Relaxed structures from a DFT study of these cases:
- solid W(C5H4tBu)2Cl2; molecular crystal, hypothetical packing copied from the Mo analogue
- gaseous W(C5H4tBu)2Cl2; hypothetical packing copied from the Mo analogue

They can include metastable forms, forms that only their symmetry keeps from distorting, and reference structures, such as a clean host or a free molecule. Many lattices were held, and may come from another functional.

A free molecule (18 C, 2 Cl, 26 H and 1 W atoms), relaxed in rev-vdW-DF2:
47
pbc="F F F"
H 3.324 1.804 3.703
H 3.936 0.517 2.643
H 2.357 0.319 3.455
H 0.605 3.058 1.493
H 1.522 3.343 2.987
H 0.45 1.92 2.871
H 2.858 3.223 0.259
H 4.176 2.091 0.663
H 3.736 3.393 1.802
H -3.106 -3.213 -2.836
H -3.557 -2.967 -1.135
H -1.878 -3.416 -1.549
H -1.056 -0.141 -3.289
H -1.802 -1.533 -4.101
H -0.468 -1.801 -2.944
H -3.437 0.515 -2.559
H -4.404 -0.612 -1.573
H -4.113 -0.961 -3.299
H 2.424 -2.092 -1.098
H 1.066 -0.207 -2.445
H -2.029 -0.462 2.669
H -1.316 1.822 1.451
H 2.93 -1.201 1.357
H 0.781 1.931 -0.782
H -2.381 -2.349 0.827
H -1.286 1.336 -1.229
Cl 0.488 -1.465 2.747
Cl 0.224 -3.142 0.088
C 3.024 1.043 2.966
C 1.149 2.558 2.311
C 3.333 2.664 1.081
C -2.748 -2.825 -1.869
C -1.361 -1.192 -3.151
C -3.66 -0.549 -2.383
C 2.324 1.726 1.781
C -2.384 -1.34 -2.019
C 2.183 -1.099 -0.731
C 1.416 -0.134 -1.421
C -1.965 -0.308 1.597
C -1.531 0.877 0.964
C 2.44 -0.627 0.577
C 1.241 0.982 -0.522
C -2.14 -1.312 0.615
C -1.487 0.603 -0.453
C 1.885 0.702 0.741
C -1.875 -0.767 -0.701
W 0.11 -0.713 0.439

A free molecule (18 C, 2 Cl, 26 H and 1 W atoms, net moment 2 μB), relaxed in rev-vdW-DF2:
47
pbc="F F F"
H 3.572 1.828 3.835
H 4.288 0.725 2.64
H 2.765 0.279 3.465
H 0.672 2.988 1.798
H 1.543 3.164 3.336
H 0.631 1.664 3.002
H 2.847 3.53 0.576
H 4.306 2.545 0.86
H 3.715 3.651 2.129
H -3.605 -3.348 -2.818
H -4.15 -2.895 -1.188
H -2.509 -3.565 -1.424
H -1.186 -0.559 -3.347
H -1.918 -2.02 -4.044
H -0.738 -2.171 -2.708
H -3.483 0.421 -2.857
H -4.701 -0.546 -1.985
H -4.199 -1.017 -3.634
H 2.638 -1.834 -1.18
H 1.1 0.074 -2.308
H -1.92 -0.489 2.508
H -1.104 1.682 1.089
H 3.334 -1.004 1.27
H 0.883 2.124 -0.537
H -3.009 -2.233 0.786
H -1.16 0.94 -1.531
Cl 0.786 -1.407 2.739
Cl 0.128 -2.945 -0.151
C 3.334 1.114 3.031
C 1.264 2.443 2.551
C 3.401 2.956 1.334
C -3.278 -2.912 -1.861
C -1.566 -1.565 -3.105
C -3.845 -0.603 -2.675
C 2.531 1.829 1.935
C -2.727 -1.498 -2.093
C 2.402 -0.867 -0.746
C 1.558 0.124 -1.324
C -1.874 -0.414 1.424
C -1.316 0.687 0.7
C 2.76 -0.425 0.552
C 1.435 1.2 -0.374
C -2.525 -1.302 0.503
C -1.417 0.293 -0.693
C 2.195 0.88 0.796
C -2.269 -0.874 -0.796
W 0.412 -0.648 0.519

The crystal (WC18H26Cl2), relaxed in rev-vdW-DF2 with the lattice free:
{"group": "P2_1", "cell": {"a": 6.687, "b": 10.434, "c": 12.403, "beta": 90.65}, "sites": [["C", "2a", 0.0068, 0.478, 0.5858], ["C", "2a", 0.0609, 0.9222, 0.6568], ["C", "2a", 0.0708, 0.0669, 0.8471], ["C", "2a", 0.0892, 0.0504, 0.0954], ["C", "2a", 0.1055, 0.1684, 0.7718], ["C", "2a", 0.1268, 0.8175, 0.7243], ["C", "2a", 0.1533, 0.1704, 0.4965], ["C", "2a", 0.18, 0.841, 0.011], ["C", "2a", 0.1823, 0.0271, 0.4736], ["C", "2a", 0.2101, 0.9489, 0.5766], ["C", "2a", 0.2425, 0.0512, 0.916], ["C", "2a", 0.2434, 0.9816, 0.0238], ["C", "2a", 0.2991, 0.2162, 0.7908], ["C", "2a", 0.3136, 0.7768, 0.6855], ["C", "2a", 0.3634, 0.0091, 0.3998], ["C", "2a", 0.3692, 0.8576, 0.5989], ["C", "2a", 0.3879, 0.1431, 0.8768], ["C", "2a", 0.4488, 0.9906, 0.0803], ["Cl", "2a", 0.3783, 0.3848, 0.1681], ["Cl", "2a", 0.3842, 0.6045, 0.3503], ["H", "2a", 0.0004, 0.6991, 0.2902], ["H", "2a", 0.0095, 0.1872, 0.5366], ["H", "2a", 0.0117, 0.8777, 0.3888], ["H", "2a", 0.0278, 0.8337, 0.9762], ["H", "2a", 0.0353, 0.5368, 0.6583], ["H", "2a", 0.0441, 0.776, 0.7907], ["H", "2a", 0.0619, 0.5482, 0.9412], ["H", "2a", 0.0686, 0.5128, 0.1483], ["H", "2a", 0.0828, 0.0028, 0.1747], ["H", "2a", 0.0843, 0.4691, 0.3372], ["H", "2a", 0.1338, 0.1511, 0.1081], ["H", "2a", 0.1394, 0.4846, 0.5341], ["H", "2a", 0.1492, 0.224, 0.4199], ["H", "2a", 0.1774, 0.794, 0.0906], ["H", "2a", 0.2759, 0.208, 0.5473], ["H", "2a", 0.2844, 0.7892, 0.9585], ["H", "2a", 0.3377, 0.0631, 0.3245], ["H", "2a", 0.3732, 0.2898, 0.7439], ["H", "2a", 0.3838, 0.9071, 0.3788], ["H", "2a", 0.4073, 0.7029, 0.7217], ["H", "2a", 0.4343, 0.4424, 0.9663], ["H", "2a", 0.4398, 0.9449, 0.1601], ["H", "2a", 0.4611, 0.656, 0.0919], ["H", "2a", 0.4894, 0.3521, 0.4431], ["H", "2a", 0.4918, 0.0917, 0.093], ["H", "2a", 0.4985, 0.5449, 0.5614], ["W", "2a", 0.3347, 0.9967, 0.7442]]}

A free molecule (18 C, 2 Cl, 26 H and 1 W atoms), relaxed in rev-vdW-DF2:
47
pbc="F F F"
H -0.374 -3.295 1.475
H -1.924 -3.92 2.126
H -0.844 -2.936 3.142
H -3.246 -2.914 0.278
H -1.772 -2.297 -0.495
H -3.127 -1.191 -0.129
H -3.682 -0.59 2.289
H -2.769 -1.334 3.627
H -3.85 -2.336 2.622
H 3.079 2.697 -1.565
H 1.725 3.151 -0.523
H 1.917 3.92 -2.13
H -0.969 1.629 -2.761
H -0.383 3.302 -2.838
H -0.714 2.563 -1.258
H 1.53 2.584 -4.259
H 1.025 0.874 -4.163
H 2.679 1.343 -3.69
H 0.909 1.664 3.197
H -0.184 2.635 0.919
H 3.049 -2.087 -0.404
H 0.426 -2.661 -0.748
H 0.046 -0.81 3.584
H -1.736 0.646 -0.115
H 3.481 0.433 -1.096
H -0.763 -0.379 -1.649
Cl 2.158 -1.775 2.14
Cl 2.954 1.229 1.467
C -1.233 -3.061 2.12
C -2.555 -2.058 0.239
C -3.138 -1.495 2.602
C 2.015 2.978 -1.569
C -0.316 2.365 -2.264
C 1.624 1.657 -3.67
C -1.972 -1.805 1.637
C 1.145 1.893 -2.22
C 0.207 1.142 2.556
C -0.293 1.625 1.3
C 2.295 -1.409 -0.791
C 0.89 -1.688 -0.879
C -0.254 -0.173 2.758
C -1.108 0.559 0.764
C 2.52 -0.069 -1.159
C 0.274 -0.47 -1.351
C -1.059 -0.589 1.65
C 1.282 0.565 -1.493
W 1.032 -0.11 0.728
